Simulation summary

formula; case; method; remark; E_⊥ in the film (normal to the film plane, negative if opposing P) [MV/cm]
short-circuited metal-ferroelectric-metal capacitor of P4mm BaTiO₃(001) with SrO-terminated SrRuO₃(001) as the metal; 21 cation planes thick, ending in TiO2, cubic perovskite SrRuO3 strained to fit the film, abrupt single-domain model; LDA on r²SCAN+rVV10 geometries; "not checked against measurements; a band edge may be pinned at the Fermi level"; -1.9
a shorted capacitor of polar (Pca21) Hf0.5Zr0.5O2 (111) between Ru(0001) electrodes; 6 cation planes thick, ordered alloy, hcp Ru strained to fit the film, abrupt single-domain model, polarization counted from cubic fluorite, with 1/2 O removed and 1/2 F added for each outermost cation at its top interface, polarized toward the top interface; r²SCAN+rVV10; not checked against measurements; 0.7
a shorted capacitor of polar (Pca21) Hf0.5Zr0.5O2 (001) between W(111) electrodes; 8 cation planes thick, ordered alloy, bcc W strained to fit the film, abrupt single-domain model, polarization counted from cubic fluorite; TASK on r²SCAN+rVV10 geometries; "not checked against measurements; the electrode is strained by up to 6.7%"; 4.1
orthorhombic (Pca2_1) Hf₀.₅Zr₀.₅O₂(001) ferroelectric capacitor with Mo(110) electrodes at zero bias; 8 cation planes thick, ordered alloy, at +1% biaxial strain, bcc Mo strained to fit the film, abrupt single-domain model, polarization counted from cubic fluorite; TASK on r²SCAN+rVV10 geometries; not checked against measurements; -2.4